Calculated properties

r2SCAN+SOC gives Pb4 S1 Se2 Te1 (space group #8) (remark: doubtful: it includes the strain energy of another functional's geometry) an E$_{mix}$ (ref. Pb$_{2}$SeTe and Pb$_{2}$SeS, both C2/m) of 6.553 meV atom⁻¹.